In$_{2}$Mn$_{2}$N$_{3}$Cl$_{3}$ (P-6m2, hexagonal), cell parameters taken from Y$_{2}$Mn$_{2}$N$_{3}$Cl$_{3}$ by PBE+U → magnetic moment per atom 0.79 μB/atom
MnFeCo2Ni4 (Pmm2), +4.5% shear strain between [010] and [001] by GGA-PBEsol → magnetic moment per atom 1.37 μB/atom
MoFeB$_{2}$ (Pmc2$_{1}$, orthorhombic) by GGA-PBE → magnetic moment per atom 0.40 μB/atom
KNaFeF$_{4}$ (Fmm2, orthorhombic) by DFT-LDA → magnetic moment per atom 0.00 μB/atom
MnFe$_{3}$Pt$_{2}$Pd$_{2}$ (Pmmm, orthorhombic) by RPBE → magnetic moment per atom 1.70 μB/atom
CeIr$_{2}$Ga$_{2}$ (I4/mmm, tetragonal) by GGA-PBEsol → magnetic moment per atom 0.12 μB/atom
Ni$_{3}$TeO$_{6}$ (R3, rhombohedral) by HSE06 hybrid DFT (remark: not the ground state) → magnetic moment per atom 0.60 μB/atom
Mn$_{2}$NH (R-3m, rhombohedral), cell parameters taken from Mn$_{2}$NF by GGA-PBE → magnetic moment per atom 1.58 μB/atom
CoPtBr$_{4}$, two-dimensional structure by GGA-PBEsol → magnetic moment per atom 0.53 μB/atom
L21 Ni$_{2}$MnSn, +1.6% biaxial strain parallel to (111) by BLYP → magnetic moment per atom 1.00 μB/atom; vs experimental value: unstrained Ni2MnSn (Fm-3m): saturation moment per atom = 1.02 μB
VMnB (Fmmm, orthorhombic), cell parameters taken from NbMnB by GGA-PBEsol → magnetic moment per atom 0.29 μB/atom
Sr$_{2}$RuTaO$_{6}$ (P4/mmm, tetragonal), +2.25% [110] uniaxial strain, lateral dimensions fixed by GGA-PBEsol → magnetic moment per atom 0.11 μB/atom
VO$_{2}$ (Pmc2$_{1}$, orthorhombic), +4.5% biaxial strain in (001), no Poisson relaxation by GGA-PBE (remark: not the ground state) → magnetic moment per atom 0.00 μB/atom
VTeSe, two-dimensional structure, cell parameters taken from NbTeSe by GGA-PBE → magnetic moment per atom 0.33 μB/atom
Ru$_{5}$Co$_{4}$Ni (P4/mmm, tetragonal), cell parameters taken from Fe$_{5}$Co$_{4}$Ni by GGA-PBE → magnetic moment per atom 0.57 μB/atom
Ag$_{2}$VAlO$_{4}$ (Imma, orthorhombic) by PBE+U → magnetic moment per atom 0.00 μB/atom
MoFe$_{2}$B$_{4}$ (Immm, orthorhombic), -1.5% [010] uniaxial strain by DFT-LDA → magnetic moment per atom 0.19 μB/atom
Ce$_{2}$YScO$_{6}$ (P3m1, trigonal), +3% shear, axes [0001] and [1-100] by GGA-PBEsol → magnetic moment per atom 0.20 μB/atom
Mn$_{2}$AsPS$_{6}$, two-dimensional structure by HSE03 → magnetic moment per atom 0.40 μB/atom
VSn3S4Se4 (P-3m1) by PBE+D3(BJ) → magnetic moment per atom 0.09 μB/atom
CrAuZn$_{2}$ (P4/mmm, tetragonal) by GGA-PBEsol (remark: not the ground state) → magnetic moment per atom 0.84 μB/atom
La2RuNi3Si4 (P4mm) by GGA-PBE → magnetic moment per atom 0.00 μB/atom
Cu2As2O7 (C2/m) by PBE+U → magnetic moment per atom 0.18 μB/atom
Li$_{3}$Ca$_{2}$Ni (P6$_{3}$/mmc, hexagonal) by GGA-PBE → magnetic moment per atom 0.00 μB/atom